* tetragonal SrPtCuGa₂ (P4/nmm), +0.5% (001) biaxial strain: PBEsol energy relative to the unstrained cell 0.267 meV/atom, mean in-plane stress, positive in tension 0.290 GPa
* tetragonal TiVGe (I4/mmm), under +4.5% shear between [100] and [001]: MACE-MPA-0 (machine-learned potential) energy relative to the unstrained cell 7.292 meV/atom, shear stress 3.340 GPa
* cubic BaSrAgBi (F4̄3m), +1% (111) biaxial strain: r²SCAN0 energy relative to the unstrained cell 0.882 meV/atom, mean in-plane stress, positive in tension 0.581 GPa
* tetragonal La₂NiO₄ (I4/mmm), under +5.4% shear between [100] and [001]: PBEsol (remark: not the ground state; doubtful) energy relative to the unstrained cell 7.619 meV/atom, shear stress 3.510 GPa
* rhombohedral Rh₂Pd₃ (R3̄m), ε_[11̄00] = +0.8%, uniaxial: PET-OMat-S (machine-learned potential) energy relative to the unstrained cell 0.573 meV/atom, uniaxial stress, positive in tension 1.536 GPa
* orthorhombic In₂GaAlSb₄ (Amm2), +1% (001) biaxial strain: vdW-DF-C09 energy relative to the unstrained cell 1.347 meV/atom, mean in-plane stress, positive in tension 0.636 GPa
* rhombohedral ordered HgSe₀.₈Te₀.₂ (R3m), +3% biaxial strain in (0001), no Poisson relaxation: PBEsol energy relative to the unstrained cell 17.36 meV/atom, mean in-plane stress, positive in tension 2.896 GPa
* monoclinic CuNbO₃ (P2₁/c), -1% (001) biaxial strain: MACE-MPA-0+D3(BJ) (machine-learned potential) energy relative to the unstrained cell 1.646 meV/atom, mean in-plane stress, positive in tension -2.321 GPa
* CsNaBi2Ti4O12 (Amm2), -1.5% biaxial strain in the (001) plane, other dimensions held: r2SCAN energy relative to the unstrained cell 5.331 meV/atom, mean in-plane stress, positive in tension -3.781 GPa
* rhombohedral Mo₃Te₄ (R3̄), -1.6% (112̄0) biaxial strain: r2SCAN energy relative to the unstrained cell 2.327 meV/atom, mean in-plane stress, positive in tension -0.954 GPa
* Sr2CuO2I (R-3m), -0.8% biaxial strain in the (0001) plane: PBEsol energy relative to the unstrained cell 1.115 meV/atom, mean in-plane stress, positive in tension -0.822 GPa
* tetragonal ordered Zn₀.₅Cd₀.₅Te (P4̄m2), ε_[110] = -1.5%, uniaxial: bond-order (force field) energy relative to the unstrained cell 0.974 meV/atom, uniaxial stress, positive in tension -0.650 GPa
* antiperovskite Ca₃SnO, ε_[111] = +1.5%, uniaxial: r2SCAN energy relative to the unstrained cell 1.820 meV/atom, uniaxial stress, positive in tension 1.856 GPa
* tetragonal W₃Pd₂ (I4/mmm), +2% (110) biaxial strain: EAM (force field) energy relative to the unstrained cell 2.209 meV/atom, mean in-plane stress, positive in tension 0.453 GPa
* Ti₂ZnN MAX phase, +2% biaxial strain in (0001), no Poisson relaxation: CHGNet 0.3.0 (machine-learned potential) energy relative to the unstrained cell 8.721 meV/atom, mean in-plane stress, positive in tension 5.202 GPa
* MgZn5Se2Te4 (P3m1), +2.25% uniaxial strain along [1-100], other dimensions held: r2SCAN energy relative to the unstrained cell 3.234 meV/atom, uniaxial stress, positive in tension 1.738 GPa
* trigonal Hg₃Zn₃SSe₅ (P3m1), +3.6% biaxial strain in (0001), no Poisson relaxation: MACE-MPA-0 (machine-learned potential) energy relative to the unstrained cell 21.36 meV/atom, mean in-plane stress, positive in tension 3.317 GPa
* orthorhombic PtPdGe₂ (Pmn2₁), +1.5% biaxial strain in (001), no Poisson relaxation: PET-OMat-S (machine-learned potential) energy relative to the unstrained cell 6.950 meV/atom, mean in-plane stress, positive in tension 4.206 GPa
* SC16 GaAs, ε_[111] = -1.5%, uniaxial: Tersoff (force field) energy relative to the unstrained cell 1.119 meV/atom, uniaxial stress, positive in tension -1.106 GPa
* tetragonal NaNbWO₆ (P4̄2₁m), -1% (001) biaxial strain: PET-MAD-S 1.6 (machine-learned potential) energy relative to the unstrained cell 1.986 meV/atom, mean in-plane stress, positive in tension -2.583 GPa
* Ni2AgCu5 (C2/m), +2% biaxial strain in the (010) plane: PET-OMat-S (machine-learned potential) energy relative to the unstrained cell 7.334 meV/atom, mean in-plane stress, positive in tension 4.700 GPa
* orthorhombic In₄GaB₂P₇ (Imm2), +1% (010) biaxial strain: PET-MAD-S 1.6+D3(BJ) (machine-learned potential) energy relative to the unstrained cell 1.952 meV/atom, mean in-plane stress, positive in tension 1.516 GPa
* monoclinic InGaAl₂P₂SbAs (Cm), -1% (010) biaxial strain: GFN1-xTB (tight binding) energy relative to the unstrained cell 1.685 meV/atom, mean in-plane stress, positive in tension -1.172 GPa
* Mn2FePtPd2 (P4mm), -1.5% uniaxial strain along [110]: MACE-MPA-0 (machine-learned potential) (remark: not the ground state) energy relative to the unstrained cell 1.274 meV/atom, uniaxial stress, positive in tension -1.829 GPa